DFT results

| compound | symmetry | system | functional | remark | result |
|---|---|---|---|---|---|
| TiNiAl2 | Cmcm | - | PET-OMat-S (machine-learned potential) | - | formation energy -0.5 eV per atom |
| CuIrRuTa | Pmmm | - | SOGGA | - | volume 14 Å³ per atom |
| C2HfNbTa2 | P-1 | - | SevenNet-l3i5 (machine-learned potential) | - | formation energy -0.6 eV per atom |
| chalcopyrite As2GeMg | - | 1.5 GPa | r2SCAN | - | volume 24 Å³ per atom |
| GaMnNi | P63/mmc | - | HSE06 | doubtful | formation energy -0.4 eV per atom |
| Ga4MgP4S | R3m | same cell size and shape as CdGa4P4S | r2SCAN | without LO-TO splitting | highest zone-center phonon 403 cm⁻¹ |
| BrCsI2K2 | Immm | - | r2SCAN | - | static dielectric constant 5 |
| CNRu2W2 | Imm2 | - | LDA | doubtful: it includes the strain energy of another functional's geometry | formation energy 0.1 eV per atom |
| AcRbSe2 | P63/mmc | same cell size and shape as RbAcTe2 | EV93 | - | computed smallest direct gap 2.801 eV |
| Ag2HfLiNaS4 | P-42m | (001) in-plane biaxial strain of +2% | evGW0@r2SCAN | - | computed band gap 3.1 eV |
| Pt5Cu4 | I4/mmm | - | EAM (force field) | - | elastic constant C44 82.00 GPa; Poisson's ratio (Hill average) 0.383; longitudinal speed of sound in a polycrystal 3.990 km/s; transverse speed of sound in a polycrystal 1.740 km/s; elastic Debye temperature 248.4 K |
| IrKS2 | R3m | - | PBEsol | - | formation energy -0.8 eV per atom |
| AuSbSr2 | P4/mmm | - | HSE06 | - | density of states within about 0.2 eV of the Fermi level 0.196 states/eV per atom; mean Fermi velocity 9.973 10⁵ m/s |
| AlOPSe3 | P1 | - | PBEsol | - | computed smallest direct gap 2.056 eV |
| Al3CuY2 | P3m1 | - | PBEsol | without LO-TO splitting | highest zone-center phonon 372 cm⁻¹ |
| Ga2SeTe2 | Cc | - | PBEsol | - | volume 29 Å³ per atom |
| half-Heusler GeIrTa | - | (110) in-plane biaxial strain of +2% | PBEsol | without LO-TO splitting | highest zone-center phonon 207 cm⁻¹ |
| CdSnZn2Te4 | I-4 | - | r2SCAN+rVV10+SOC | - | volume 33 Å³ per atom |
| CoFe3Sn8 | P422 | - | MACE-MPA-0 (machine-learned potential) | - | lowest optical phonon at the zone centre (negative if imaginary) 74.12 cm⁻¹ |
| In3Ta5 | Cmmm | - | HSE06 | - | lowest optical phonon at the zone centre (negative if imaginary) 88.72 cm⁻¹ |
| Al3Cl4InO4 | Fmm2 | - | HLE17 | doubtful | hole mass (harmonic mean over directions) 3.253 m_e |
| Sn3Si2Ge4C3 | Cm | - | r2SCAN | - | mean distance from Ge to its nearest neighbour 2.246 Å; mean distance from Si to its nearest neighbour 1.890 Å |
| As4CdPb2Zn | I-4 | same cell size and shape as CdZnPb2Sb4 | HSE06 | - | computed band gap 0.0 eV |
| chalcopyrite GeMgP2 | - | - | SevenNet-0 (machine-learned potential) | - | volume 23 Å³ per atom |